{"compound": "a-Si3N4 slab terminated by NH2 (4.3 nm⁻²) and NH (4.3 nm⁻²)", "system": "bis(ethylcyclopentadienyl)ruthenium adsorbed on a full inhibitor layer of pivalic acid (bound by tBuCOOH + NH2* → C5H9O2* + NH3; 3.4 per nm²), less one molecule per cell,, surface cell area 1.16 nm²", "method": "optB88-vdW//r²SCAN+rVV10", "remark": "not checked against measurements; one patch of a glass that a learned potential made; the slab has a lower form", "molecular adsorption energy (negative if bound) [eV]": -1.11}
{"compound": "pristine TiN(100)", "system": "tricarbonyl(trimethylenemethane)ruthenium adsorbed on a full inhibitor layer of N,N-dimethylaniline (bound by PhNMe2 → C8H10N* + ½ H2; 2.2 per nm²), less one molecule per cell,, surface cell area 1.78 nm²", "method": "optB88-vdW//r²SCAN+rVV10", "remark": "not checked against measurements; its electronic state is in doubt", "molecular adsorption energy (negative if bound) [eV]": -1.13}
{"compound": "a-Al2O3 (7.2 OH/nm²)", "system": "MoO2Br2 adsorbed, surface cell area 1.11 nm²", "method": "HSE06-D3(BJ)//r²SCAN+rVV10", "remark": "not checked against measurements; includes a surface proton's move; one patch of a glass that a learned potential made; the slab has a lower form", "molecular adsorption energy (negative if bound) [eV]": -1.93}
{"compound": "a-HfO2 (6.7 OH/nm²)", "system": "(cyclopentadienyl)tris(dimethylamido)hafnium adsorbed on a full inhibitor layer of acetylacetone (enol) (bound by Hacac + OH* → C5H7O2* + H2O; 3.3 per nm²), surface cell area 1.19 nm²", "method": "r²SCAN+rVV10", "remark": "not checked against measurements; one patch of a glass that a learned potential made", "molecular adsorption energy (negative if bound) [eV]": -0.73}
{"compound": "bare tungsten(110)", "system": "acetone adsorbed, surface cell area 1.13 nm²", "method": "rev-vdW-DF2//r²SCAN+rVV10", "remark": "this method missed its lab check on desorption; the adsorbed molecule has a nearly broken bond", "molecular adsorption energy (negative if bound) [eV]": -1.94}
{"compound": "bare Ru(0001)", "system": "bis(2,4-dimethylpentadienyl)ruthenium adsorbed on a full inhibitor layer of aniline (bound by aniline → C6H6N* + ½ H2; 1.9 per nm²), less one molecule per cell,, 1.57 nm² cell", "method": "optB88-vdW//r²SCAN+rVV10", "remark": "not checked against measurements", "molecular adsorption energy (negative if bound) [eV]": -1.82}
{"compound": "methylated amorphous SiO2 (a model of SiOCH), with 2.8 Si-CH3 and 1.4 OH per nm²", "system": "bis(cyclopentadienyl)ruthenium adsorbed on a full inhibitor layer of bis(dimethylamino)dimethylsilane (bound by SiMe2(NMe2)2 + H* → SiC4H12N* + C2H7N; 0.7 per nm²), 1.45 nm² cell", "method": "ωB97M-V//r²SCAN+rVV10", "remark": "not checked against measurements; one patch of a glass that a learned potential made; the slab may have a lower form", "molecular adsorption energy (negative if bound) [eV]": -0.70}
{"compound": "bare molybdenum(110)", "system": "MoO2Cl2 adsorbed on a full inhibitor layer of butanal (bound by butanal → C4H7O* + ½ H2; 5.9 per nm²), surface cell area 1.54 nm²", "method": "rev-vdW-DF2//r²SCAN+rVV10", "remark": "not checked against measurements; it binds more strongly between the inhibitors; the adsorbed precursor is ionized, so this holds only at about one per cell", "molecular adsorption energy (negative if bound) [eV]": -0.62}